Calculated properties

TaCuO₃ (R3̄)
functional: MACE-MPA-0 (machine-learned potential)
remark: doubtful: the cell is unstable against strain in DFT
G_VRH: 16.06 GPa
polycrystalline Young's modulus (Hill): 45.59 GPa
single-crystal elastic constant C11: 246.3 GPa
single-crystal elastic constant C12: 156.6 GPa
single-crystal elastic constant C13: 60.12 GPa
single-crystal elastic constant C33: 65.76 GPa

Mg₂RbBO₃Br₂ (R32)
functional: SevenNet-l3i5 (machine-learned potential)
G_VRH: 10.32 GPa
polycrystalline Young's modulus (Hill): 26.55 GPa
single-crystal elastic constant C11: 69.76 GPa
single-crystal elastic constant C12: 26.11 GPa
single-crystal elastic constant C13: 11.03 GPa
single-crystal elastic constant C33: 13.80 GPa

Gd5ScTeO12 (P1)
functional: PBEsol
G_VRH: 65.38 GPa
polycrystalline Young's modulus (Hill): 170.5 GPa
max. Γ phonon freq. (computed cell): 677.0 1/cm
largest local magnetic moment (spin contribution): 6.840 Bohr magnetons
energy of mixing ΔE_mix (reference states: Gd₆TeO₁₂ and Sc₆TeO₁₂, both in space group R3̄): 11.49 meV atom⁻¹
isotropic Poisson ratio (VRH): 0.304

GaHgPdBa (R3m)
functional: PET-MAD-S 1.6 (machine-learned potential)
G_VRH: 17.23 GPa
polycrystalline Young's modulus (Hill): 46.51 GPa
single-crystal elastic constant C11: 85.76 GPa
single-crystal elastic constant C12: 54.83 GPa
single-crystal elastic constant C13: 38.91 GPa
single-crystal elastic constant C33: 52.78 GPa

Ti5NbN6 (P-3m1)
functional: SevenNet-l3i5 (machine-learned potential)
G_VRH: 127.9 GPa
polycrystalline Young's modulus (Hill): 333.5 GPa
single-crystal elastic constant C11: 444.6 GPa
single-crystal elastic constant C12: 193.6 GPa
single-crystal elastic constant C13: 211.1 GPa
single-crystal elastic constant C33: 426.6 GPa

Zn₂MgK₂Se₄ (C2/m)
functional: PBEsol
G_VRH: 17.27 GPa
polycrystalline Young's modulus (Hill): 43.66 GPa
max. Γ phonon freq. (computed cell): 277.4 1/cm
isotropic Poisson ratio (VRH): 0.264
isotropic aggregate V_P: 3.609 km s⁻¹
isotropic aggregate V_S: 2.042 km s⁻¹

ZnSeSC₂O₆F₆ (R3)
functional: SevenNet-0+D3(BJ) (machine-learned potential)
G_VRH: 9.91 GPa
polycrystalline Young's modulus (Hill): 24.65 GPa
max. Γ phonon freq. (computed cell): 1113 1/cm
energy of mixing ΔE_mix (reference states: ZnS₂C₂O₆F₆ and ZnSe₂C₂O₆F₆, both in space group R3̄): 1.534 meV atom⁻¹
isotropic Poisson ratio (VRH): 0.244

ZnCd₂Mg₂Te₅ (I4̄m2)
functional: PET-MAD-S 1.6 (machine-learned potential)
G_VRH: 14.45 GPa
polycrystalline Young's modulus (Hill): 38.51 GPa
single-crystal elastic constant C11: 61.44 GPa
single-crystal elastic constant C12: 19.59 GPa
single-crystal elastic constant C13: 32.48 GPa
single-crystal elastic constant C33: 52.20 GPa

Ru₆AlNb₂Ti₃ (C2/m)
functional: PET-OMat-S (machine-learned potential)
G_VRH: 98.48 GPa
polycrystalline Young's modulus (Hill): 255.8 GPa
max. Γ phonon freq. (computed cell): 310.4 1/cm
energy of mixing ΔE_mix (reference states: TiNbRu₂ and TiAlRu₂, both in space group P4/mmm): -56.23 meV atom⁻¹
isotropic Poisson ratio (VRH): 0.298
isotropic aggregate V_P: 6.212 km s⁻¹

Cu₈Pt₃Ni (P3̄m1)
functional: EAM (force field)
G_VRH: 48.69 GPa
polycrystalline Young's modulus (Hill): 131.6 GPa
single-crystal elastic constant C11: 244.1 GPa
single-crystal elastic constant C12: 125.2 GPa
single-crystal elastic constant C13: 91.15 GPa
single-crystal elastic constant C33: 233.5 GPa

InZnMoF₆ (P312)
functional: PET-OMat-S (machine-learned potential)
G_VRH: 10.04 GPa
polycrystalline Young's modulus (Hill): 27.29 GPa
single-crystal elastic constant C11: 64.56 GPa
single-crystal elastic constant C12: 38.67 GPa
single-crystal elastic constant C13: 21.83 GPa
single-crystal elastic constant C33: 30.38 GPa

CuAuSi (F4̄3m)
functional: SevenNet-l3i5 (machine-learned potential)
G_VRH: 27.39 GPa
polycrystalline Young's modulus (Hill): 77.05 GPa
single-crystal elastic constant C11: 164.9 GPa
single-crystal elastic constant C12: 123.4 GPa
single-crystal elastic constant C44: 32.98 GPa
isotropic Poisson ratio (VRH): 0.406

KLi2As (R3m)
functional: PBEsol
G_VRH: 11.75 GPa
polycrystalline Young's modulus (Hill): 29.76 GPa
single-crystal elastic constant C11: 67.31 GPa
single-crystal elastic constant C12: 10.30 GPa
single-crystal elastic constant C13: 0.63 GPa

Rh₃Ru₃MoW (Amm2)
functional: PET-OMAD-S (machine-learned potential)
G_VRH: 145.0 GPa
polycrystalline Young's modulus (Hill): 374.0 GPa
isotropic Poisson ratio (VRH): 0.289
isotropic aggregate V_P: 6.037 km s⁻¹
isotropic aggregate V_S: 3.286 km s⁻¹
Debye temperature from elastic constants: 455.2 K

Al₆Cu₂Ru₃Fe (I4mm)
functional: PET-OMat-S (machine-learned potential)
G_VRH: 89.29 GPa
polycrystalline Young's modulus (Hill): 225.5 GPa
max. Γ phonon freq. (computed cell): 380.4 1/cm
energy of mixing ΔE_mix (reference states: Fe₂CuAl₃ and Ru₂CuAl₃, both in space group P4/mmm): 11.14 meV atom⁻¹
isotropic Poisson ratio (VRH): 0.263
isotropic aggregate V_P: 6.395 km s⁻¹

Ba3SrAg4S6 (Cm)
functional: PET-OMAD-S (machine-learned potential)
G_VRH: 22.95 GPa
polycrystalline Young's modulus (Hill): 59.96 GPa
isotropic Poisson ratio (VRH): 0.306
isotropic aggregate V_P: 3.856 km s⁻¹
isotropic aggregate V_S: 2.037 km s⁻¹
Debye temperature from elastic constants: 234.7 K